Calculated properties

a-InZnO (In:Zn = 1:5), Zn atom (bonded to 4 O at 1.91 to 2.04 Å) (the lower in coupling of 2 such), quenched, defect-free, sample ID 3 | HSE06 on r²SCAN geometries (remark: such values missed their lab check; a learned potential made the glass) | quadrupole coupling C_Q of ⁶⁷Zn 22.0 MHz
a-InZnO (In:Zn = 1:2), Zn atom (bonded to 4 O at 1.94 to 2.04 Å), quenched, defect-free, sample ID 3 | HSE06 on r²SCAN geometries (remark: such values missed their lab check; a learned potential made the glass) | quadrupole coupling C_Q of ⁶⁷Zn 35.3 MHz